When the reaction MoCl5 → MoCl4* + Cl* at a full inhibitor layer of 1,2,4-triazole (bound by triazole → C2H3N3*; 2.7 per nm²) on bare tungsten(110) (slab cell with a surface area of 1.48 nm²) is calculated with r²SCAN+rVV10 (remark: not checked against measurements; the inhibitors move aside, over an unknown barrier), the reaction energy (from the separated reactants to the adsorbed products) is -3.58 eV. When HCl/WC(0001) (W-terminated, clean) (coverage 1.14 per nm², reacted: split into Cl (on W) and H (on W), 1 Cl-H bond opened) is calculated with rev-vdW-DF2 (remark: the same calculation in r2SCAN+rVV10 missed its lab check; other products may be lower), the reactive adsorption energy from the gas (negative if exothermic) is -3.19 eV. When HfCl4 adsorbed on a full inhibitor layer of ethanol (bound by EtOH + OH* → C2H5O* + H2O; 5.9 per nm²) on non-crystalline HfO2 with 6.7 surface OH groups per square nanometer (slab cell with a surface area of 1.19 nm²) is calculated with HSE06-D3(BJ)//r²SCAN+rVV10 (remark: not checked against measurements; one patch of a glass that a learned potential made), the molecular adsorption energy (negative if bound) is -0.75 eV. When the isolated neutral Ca–Mo diatomic system (lowest-energy electronic solution found, head-on encounter, energy as ECM) is calculated with scalar-relativistic r²SCAN (remark: not checked against measurements), the distance of closest approach (at 1000 eV) is 0.571 Å and the distance of closest approach (at 3000 eV) is 0.3907 Å. We ran r2SCAN on an O atom (bonded to 1 In, 1 Ga and 1 Zn; 3.52 Å from the defect) at an O vacancy (charge 0; the missing O was bonded to 2 In and 1 Zn; nearest metals Zn at 1.7 Å, In at 1.8 Å, In at 2.3 Å, Ga at 3.2 Å and Ga at 3.2 Å) in a-InGaZnO4 (cooling rate 270 K/ps) (remark: such values missed their lab check; a learned potential made the glass) and found that its quadrupole coupling C_Q of ¹⁷O is 5.39 MHz and its field-gradient asymmetry η is 0.42. When the band of the bend of SiH bonded to Ge and two Si (2 modes per cell) at the reacting site before the step H* + H* → H2(g) (at two bonded surface atoms (Ge-H and Ge-H)) on Si(110):H (A_cell = 1.3 nm²) is calculated with r²SCAN+rVV10 (remark: not checked against measurements; this method's intensities are noisy on Si and Ge, and weak ones by twofold or more), the infrared intensity (per cell, field normal to the surface) is 1.1 km/mol. We ran PBEsol on r²SCAN geometries on As substituting for Al at an IDB*-type inversion domain boundary on (10-10) in aluminium nitride (space group P63mc) (in the q = 0 charge state) (remark: not checked against measurements) and found that its segregation energy (on the site nearest the fault plane, negative if bound) is -0.186 eV. We ran HSE06 on r²SCAN geometries on an In atom (bonded to 6 O; 3.86 Å from the defect) at interstitial H (charge -1; as H on metal; nearest metals Ga at 1.5 Å, Ga at 2.2 Å, Ga at 2.8 Å, Ga at 3.1 Å and Ga at 3.7 Å) in amorphous indium-gallium oxide (1:2 In:Ga) (remark: such values missed their lab check, which had only other elements; a learned potential made the glass; usually not the lowest form at this charge; includes a lasting rearrangement of the glass) and found that its quadrupole coupling C_Q of ¹¹⁵In is 67 MHz. When the etch step *AlF2 + *F → AlF3(g) (the Al is an adatom, and takes F from the terrace) on RuAl(110) with 9.0 F per nm² on its terrace (1.00 nm² cell) is calculated with r²SCAN+rVV10 (remark: other bonds change too; r2SCAN+rVV10's magnetism here may be an artefact), the zero-point correction to the activation barrier (from the start of the path) is -0.02 eV. We ran PBEsol on polar orthorhombic (Pca21) Hf0.5Zr0.5O2 with Sm on 18.8% of the cation sites and compensating vacancies on 4.69% of the O sites (stress-free, one quasi-random Hf13Zr13Sm6O61 cell) (remark: not checked against measurements; the polar phase is strongly distorted; a more distorted form of the stress-free polar phase is lower) and found that its Hill bulk modulus is 192 GPa and its Hill shear modulus is 78 GPa. When TiCl4* + AlCl2* -> AlCl3* + TiCl3* on γ-TiAl(110) with Al termination is calculated with r²SCAN+rVV10//rev-vdW-DF2 (remark: this method puts whole depositions too far uphill; the energy of spin polarization is rev-vdW-DF2's; the slab's lower magnetic state isn't used), the reaction energy (each species adsorbed separately) is 0.35 eV. When atomic nitrogen on an unsupported MoS2 monolayer (θ = 0.72 nm⁻²) is calculated with r²SCAN+rVV10 (remark: not checked against measurements), the adsorption energy (negative if bound) is -1.12 eV and the adsorption energy (against half a free N2 molecule) is 3.67 eV. We ran HISS on an O dangling bond (backed by three Hf) near the interface of amorphous HfO2 on monolayer MoS2 (1.8 Å into the amorphous HfO2 from interface 1, total charge 0, reaction: O-H + H′2 → O-H′ + HH′) (remark: one path at one site in one model; not checked against measurements) and found that its forward barrier is 0.94 eV, its reverse barrier is 0.82 eV and its reaction energy (final less initial state) is 0.12 eV. When SiH3(NiPr2) on a distorted clean cubic TaN(100) surface (undissociated, 0.65 molecules/nm²) is calculated with r²SCAN+rVV10 (remark: the thin slab distorts; the surface is metastable, as it has a lower form; at best metastable, as a reacted form is lower in r2SCAN+rVV10), the shortest bond from adsorbate H to surface Ta is 1.99 Å, the shortest bond from adsorbate Si to surface N is 1.75 Å, the largest change in Si-H bond length on adsorption is 0.166 Å, the largest change in C-N bond length on adsorption is 0.023 Å and the largest change in Si-N bond length on adsorption is 0.022 Å. When (K, Ta) co-doped Ruddlesden-Popper Sr2TiO4 (2 K on Sr sites and 2 Ta on Ti sites per 4 formula units) (lowest arrangement found, stress-free, space group P4mm, the ideal Ruddlesden-Popper cell's axes a ≤ b) is calculated with PBEsol on r²SCAN+rVV10 geometries (remark: not checked against measurements), the mean Born effective charge of Sr along a is 2.40 e, the mean Born effective charge of Sr along b is 2.40 e, the mean Born effective charge of Sr along c is 2.59 e, the mean Born effective charge of K along a is 1.11 e, the mean Born effective charge of K along b is 1.11 e and the mean Born effective charge of K along c is 1.45 e. We ran scalar-relativistic r²SCAN on an isolated pair of neutral Ge and Ta atoms (lowest electronic state found, the interaction energy over the bare nuclei's repulsion) (remark: not checked against measurements; lacks spin-orbit coupling, which matters here) and found that its screening function (1.6 Å apart) is 0.000470, its screening function (1.8 Å apart) is 9.67e-05, its screening function (2 Å apart) is -8.74e-05 and its screening function (2.2 Å apart) is -0.000178.